Computed values

Q: What does RPBE//rev-vdW-DF2 give for CCHCHC_ad → 2 CHC_ad on Ru(10-11)?
A: The forward barrier Ea,fwd, referenced to the adsorbed reactant is 1.53 eV.

Task: estimate the rev-vdW-DF2 result for the reaction Mo(CO)6* → Mo(CO)5* + CO* on Mo(110) precovered with 11.4 H per nm² (1.75 nm² cell) (remark: this method missed its lab check on clean surfaces' barriers).
Answer: forward barrier Ea,fwd, referenced to the adsorbed reactant 0.05 eV, TS energy vs. gas-phase reactant -3.72 eV and difference in gas-referenced transition-state energy between the covered and clean surfaces (covered − clean) 0.88 eV